Calculated properties

## trirutile magnesium bismuthate
r2SCAN+rVV10 results
bulk elastic modulus: 147 GPa

## monoclinic ThSc₁₁N₁₂ (C2/m, #12)
r2SCAN meta-GGA results
bulk elastic modulus: 204 GPa

## triclinic Nb₃Al₄O₁₄ (P1̄, #2)
r2SCAN meta-GGA results
bulk elastic modulus: 211 GPa

## cubic OsNbAs (F4̄3m, #216)
r2SCAN meta-GGA results
bulk elastic modulus: 209 GPa

## tetragonal Pr₂TeSe₂ (I4̄2d, #122)
r2SCAN+rVV10 results
bulk elastic modulus: 57 GPa

## columbite-type nickel(II) metavanadate
r2SCAN+U+rVV10 results
bulk elastic modulus: 177 GPa

## triclinic Mg₂Cu₂Li₂PH₄Br₉ (P1, #1)
r2SCAN meta-GGA results
bulk elastic modulus: 14 GPa

## rhombohedral Ga₂Ca₆As₂Se₅ (R3m, #160)
r2SCAN+rVV10 results
bulk elastic modulus: 55 GPa

## inverse perovskite SnLa₃N
r2SCAN meta-GGA results
bulk elastic modulus: 75 GPa

## trigonal RuNi₂Si₆ (P3̄m1, #164)
r2SCAN meta-GGA results
bulk elastic modulus: 165 GPa

## rhombohedral OsSc₆NaI₁₂ (R3̄, #148)
r2SCAN meta-GGA results
bulk elastic modulus: 15 GPa

## monoclinic Al₁₅Zr₇HfLu₁₇C₃₂ (Cm, #8)
r2SCAN meta-GGA results
bulk elastic modulus: 162 GPa

## trigonal CuCaNaSiC₆ (P3m1, #156)
r2SCAN meta-GGA results
bulk elastic modulus: 88 GPa

## Zr3InC (Pm-3m)
r2SCAN meta-GGA results
bulk elastic modulus: 140 GPa

## orthorhombic V₂BeBi₂O₉ (Cmc2₁, #36)
r2SCAN+rVV10 results
bulk elastic modulus: 60 GPa

## monoclinic AgIrNd₂ (P2₁/m, #11)
r2SCAN meta-GGA results
bulk elastic modulus: 65 GPa